a restructured, hydroxylated tetragonal-phase SrTiO3(001) slab, SrO-terminated, with OH bridging pairs of Sr and lattice OH, with 6.6 HCl per square nanometre adsorbed (1.21 nm^2 surface supercell) was studied in r2SCAN+rVV10 (remark: a rebuilt layer, which a real surface needn't reach), where its number of broken back bonds per cell equals 14.
Within r2SCAN+rVV10, initially bare RuAl(110), after adsorbing 4.0 O per nm² (1.00 nm² cell) (remark: a rebuilt layer, which a real surface needn't reach; r2SCAN+rVV10's magnetism here may be an artefact) is found to have a number of broken back bonds per cell of 32.
initially bare β-Si3N4(10-10), after adsorbing 1.5 HBr per nm² (1.32 nm² cell) was studied in r2SCAN+rVV10 (remark: a rebuilt layer, which a real surface needn't reach), where its number of broken back bonds per cell equals 3.
Within r2SCAN+rVV10, a reconstruction of the clean β-phase Ga2O3 (010) face, after HCl adsorption (10.2 molecules nm⁻²) (1.37 nm^2 surface supercell) (remark: a rebuilt layer, which a real surface needn't reach) is found to have a number of broken back bonds per cell of 14.